We ran SevenNet-0 (machine-learned potential) on AgCu5I6 (Pm, No. 6) and found that its bulk modulus B_0 is 38 GPa.
When AlInGa2S6 (R3, No. 146) is calculated with GGA-PBEsol, the bulk modulus B_0 is 94 GPa.
When VNiSi (F-43m, No. 216) is calculated with GGA-PBE, the bulk modulus B_0 is 170 GPa.
When Zn5S2SeTe2 (Imm2, No. 44) is calculated with GGA-PBE, the bulk modulus B_0 is 55 GPa.
When Nb2W3 (Fmmm, No. 69) is calculated with MACE-MPA-0 (machine-learned potential), the bulk modulus B_0 is 294 GPa.
When GeSi3C3Sn (Pmm2, No. 25) is calculated with MACE-MPA-0 (machine-learned potential), the bulk modulus B_0 is 136 GPa.
When IrCo3Si4 (R3) is calculated with GFN1-xTB (tight binding), the bulk modulus B_0 is 172 GPa.
When Ca3Zn6As3Bi2P (P31m, No. 157) is calculated with PET-OMat-S (machine-learned potential), the bulk modulus B_0 is 48 GPa.
We ran r²SCAN on chalcopyrite CdSiAs2 (I-42d) and found that its bulk modulus B_0 is 69 GPa.
We ran SevenNet-l3i5 (machine-learned potential) on Hf4ZrSc3Si4Ge4 (Cm, No. 8) and found that its bulk modulus B_0 is 118 GPa.
We ran GGA-PBEsol on K6Cl5Br (C2/m) and found that its bulk modulus B_0 is 18 GPa.
When CaLa3Sn2 (P-3m1) is calculated with PET-MAD-S 1.6 (machine-learned potential), the bulk modulus B_0 is 45 GPa.